{"formula": "elementary step H2* + Cl* → HCl* + H* on Ti5Si3(0001) with mixed Si/Ti termination", "xc": "rev-vdW-DF2", "remark": "this method missed its lab check; the program warned about an electronic state; only an estimate, as no saddle converged", "ΔE‡ from the separately adsorbed reactants [eV]": 1.59}